Calculated properties

| compound | system | theory | remark | near-Fermi-level density of states (DOS, window half-width ≈ 0.2 eV) [states/eV per atom] |
|---|---|---|---|---|
| Al (aluminium) | (0001) thin film, t ≈ 14 Å, outermost Al atoms replaced with Ag | LDA | doubtful | 0.482 |